trigonal Y2ZrN3 in P-3m1 by RPA@r²SCAN → E_f -1.90 eV/atom
Ca2GdIr2Ga7 in R-3m by PBE+U → E_f -0.47 eV/atom
trigonal Nb3W2Mo4 in P-3m1 by optB86b-vdW (remark: doubtful: it includes the strain energy of another functional's geometry) → E_f -0.11 eV/atom
tetragonal Li8Si in I4/mmm by DFT (PBEsol) → E_f -0.09 eV/atom
monoclinic Au2B2S2TeSe in C2 by DFT (PBEsol) → E_f -0.01 eV/atom
CuInSn in Fmm2 by DFT (PBEsol) → E_f -0.03 eV/atom
orthorhombic NbWCr4 in Pmma by r2SCAN meta-GGA (remark: doubtful: it includes the strain energy of another functional's geometry) → E_f 0.22 eV/atom
hexagonal BaIrGa2 in P6_3/mmc by HSE06 hybrid DFT (remark: doubtful: it includes the strain energy of another functional's geometry) → E_f -0.58 eV/atom
cubic Sr6TaS8 in Fm-3m by DFT (PBEsol) → E_f -1.89 eV/atom
monoclinic Mn3Fe4Co in P2/m by DFT (PBEsol) → E_f 0.08 eV/atom
tetragonal CaZnSb2 in I4/mmm by PET-OMAD-S (machine-learned potential) → E_f -0.53 eV/atom
orthorhombic IrRh3Al12 in Imm2 by r2SCAN meta-GGA → E_f -0.72 eV/atom
orthorhombic FeNi7B4 in Cmm2 by PET-OMat-S (machine-learned potential) → E_f -0.27 eV/atom
tetragonal Co4Au in I4/m, ferromagnetic by r2SCAN meta-GGA → E_f 0.13 eV/atom
hexagonal ZrWN2 in P-6 by DFT (PBEsol) → E_f -1.19 eV/atom
cubic CsInCl3 in Pm-3m by DFT (PBEsol) → E_f -1.49 eV/atom
V7InN2 in P4/mmm by MACE-MPA-0 (machine-learned potential) → E_f -0.53 eV/atom
NiGe in F-43m by DFT (PBEsol) → E_f 0.31 eV/atom
orthorhombic HfCo5 in Cmmm by r2SCAN meta-GGA → E_f -0.08 eV/atom
trigonal RuCuF6 in P-31c by r2SCAN meta-GGA → E_f -1.92 eV/atom
rhombohedral KInF3 in R-3 by DFT (PBEsol) → E_f -2.48 eV/atom
triclinic LiCdInTe2Se in P1, ordering with P1 symmetry, 56% of pairs unlike by DFT (PBEsol) → E_f -0.58 eV/atom
cubic NaAg3HfTe4 in P-43m by HSE06 hybrid DFT (remark: doubtful: it includes the strain energy of another functional's geometry) → E_f -0.64 eV/atom
trigonal Sc3As2Se in P-3m1 by MS1 → E_f -1.57 eV/atom